La2Co4Ge3As (Amm2), on the lattice of La2Co4Sb3As by PBEsol -> electronic density of states near the Fermi level (within about 0.2 eV) 0.758 states/eV per atom, spin polarisation near the Fermi level 15.30 %, maximum local spin moment 0.727 Bohr magnetons